Simulation summary

compound & space group & method & remark & Debye temperature (elastic) [K] \\
\hline
PtAuAl2 & #14 & PET-OMat-S (machine-learned potential) & - & 235.8 \\
Sc5Sb4Se & #71 & PBEsol & - & 317.3 \\
BaSrAl4O8 & #1 & rigid-ion Morse (force field) & - & 414.9 \\
RaCa2Sb2 & #164 & PBEsol & - & 188.0 \\
MoNi5 & #65 & PBEsol & - & 495.4 \\
CoIrPd6Zn8 & #139 & MACE-MPA-0 (machine-learned potential) & doubtful: it relaxed to a cell whose proportions differ from the given one's by over 8% & 239.3 \\
ScZr2In3 & #65 & PBEsol & - & 305.2 \\
ThPo2Br2 & #12 & PBEsol & - & 128.2 \\